| compound | case | method | remark | isotropic ⁴⁵Sc hyperfine coupling a [MHz] | axial ⁴⁵Sc hyperfine coupling b (A∥ = a + 2b) [MHz] |
|---|---|---|---|---|---|
| Ga1 N1 | complex of a substitutional Cd impurity at the Ga site and a substitutional Sc impurity at the Ga site, charge 0, spin 1/2, about Cs symmetry, nucleus: Sc with 4 N at 2.04 to 2.07 Å, part of the defect, 5.2 Å from the atom with the most spin | r²SCAN on HSE06 geometries | transition-metal guests' couplings missed their lab check | 7.05 | 1.91 |